Crystal & Symmetry & System & Method & Conduction band minimum below the vacuum level [eV] \\
\hline
Zr$_2$N$_2$Te & P6$_3$/mmc & (11$\bar{2}$0)-oriented surface, slab thickness = 3.7 Å & r2SCAN meta-GGA & 4.51 \\